Calculated properties

With PET-OMAD-S (machine-learned potential), we obtain for Ta2MoSi2C5 in P3m1 (P3m1 order with 0% unlike pairs) a total energy with respect to the P3m1 configuration with 43% unlike-atom pairs of -88.27 meV/atom.